In7AsSb6 (R3m), neutral Sb monovacancy (site 4 of 6), pure-element reservoirs, 42-atom supercell by DFT (r2SCAN) => E_f 2.6 eV
RbAg3Br6 (rubidium silver bromide) (P1), neutral Br monovacancy (site 6 of 6), pure-element reservoirs, 30-atom supercell by DFT (LDA) (remark: doubtful: it includes the strain energy of another functional's geometry) => E_f 1.3 eV
ordered In0.5Al0.5P0.5Sb0.5 (R3m), neutral antisite In on the Al sublattice (next to 3 P and 1 Sb), pure-element reservoirs, 32-atom supercell by DFT (LDA) (remark: doubtful: it includes the strain energy of another functional's geometry) => E_f 0.1 eV
ordered Hf0.4Zr0.2Ti0.4S2 (P-3m1), neutral interstitial F atom, pure-element reservoirs, 45-atom supercell by r2SCAN+rVV10+SOC (remark: doubtful: it includes the strain energy of another functional's geometry) => E_f -1.1 eV
Hf2PtSe3Te3, neutral Hf monovacancy (next to 3 Se and 3 Te) in a sheet, pure-element reservoirs, 27-atom supercell by r2SCAN+SOC (remark: doubtful: it includes the strain energy of another functional's geometry) => E_f 5.7 eV
Co-Au-Cu-Sn compound CoAu2CuSn4 (P3m1), neutral antisite Cu on the Au sublattice (next to 1 Au, 1 Cu and 6 Sn), pure-element reservoirs, 32-atom supercell by hybrid DFT (HSE06) (remark: doubtful: it includes the strain energy of another functional's geometry) => E_f 0.3 eV
BaCaZnSe3 (Cmcm), neutral Ba vacancy, 36-atom cell, from the pure elements by hybrid DFT (HSE06) (remark: doubtful: it includes the strain energy of another functional's geometry) => E_f 7.6 eV
CoNi5S8 (cobalt nickel sulfide) (I-4m2), neutral Ni monovacancy (4-fold site), pure-element reservoirs, 28-atom supercell by r2SCAN+rVV10 => E_f 1.7 eV
CdHg6Te7 (R3m), neutral Hg interstitial, 42-atom cell, from the pure elements by PET-OMat-S+D3(BJ) (machine-learned potential) => E_f 1.2 eV
CaSnN2 (calcium tin nitride) (R-3m), neutral interstitial Li atom, pure-element reservoirs, 28-atom supercell by r2SCAN+D3(BJ) (remark: doubtful: it includes the strain energy of another functional's geometry) => E_f 3.3 eV
Hf2ZrCo2Si3 (hafnium zirconium cobalt silicide) (Cmcm), neutral Si monovacancy (next to 3 Co, 4 Hf, 1 Si and 1 Zr), pure-element reservoirs, 48-atom supercell by DFT-PBEsol => E_f 3.4 eV
In5Ga3As3Sb5 (Cm), neutral In vacancy (site 4 of 5), 32-atom cell, from the pure elements by DFT (r2SCAN) (remark: doubtful) => E_f 2.4 eV
ordered Sn0.1Si0.9 (I-4), neutral native Si interstitial, Sn-rich environment, 30 atoms per supercell by DFT (r2SCAN) => E_f 4.2 eV
Ta-Ru-Ir-Co compound TaRu3IrCo3 (P-4m2), neutral Co monovacancy (next to 4 Co, 4 Ir and 4 Ru), pure-element reservoirs, 32-atom supercell by DFT-PBEsol => E_f 2.1 eV
Au5Ag2In6Sb2 (gold silver indium antimonide) (P1), neutral Au monovacancy (site 4 of 5), pure-element reservoirs, 30-atom supercell by PET-OMat-S (machine-learned potential) => E_f 0.6 eV
MnAu7In2Sb2 (manganese gold indium antimonide) (I4/mmm), neutral In monovacancy, pure-element reservoirs, 24-atom supercell by DFT (r2SCAN) (remark: not the ground state) => E_f 1.4 eV